rev-vdW-DF2//r2SCAN+rVV10 run on unpassivated Co(0001) surface, reaction AlHMe2 → AlMe2* + H* (dissociative adsorption), surface supercell of 0.84 nm² (remark: not checked against measurements) finished: reaction energy (from the separated reactants to the product) = -2.23 eV, reaction energy (from the separated reactants to the product, at the best site found) = -2.22 eV
RPBE//rev-vdW-DF2 run on splitting of CHCC* into CH* + C2* on the mixed silicon/titanium-terminated Ti₅Si₃(0001) surface (remark: not checked against measurements; the program warned about an electronic state; an adsorbed atom has sunk below the surface) finished: reaction energy (each species adsorbed separately) = -1.19 eV